Simulation summary

When SrV2PdSe8 (P-3) is calculated with r²SCAN, the lowest optical phonon at the zone centre (negative if imaginary) is 20.35 cm⁻¹.
When InAlGa2P4 (Amm2) (lattice parameters set to InAlGa2As4 values) is calculated with GGA-PBEsol, the lowest optical phonon at the zone centre (negative if imaginary) is 70.60 cm⁻¹.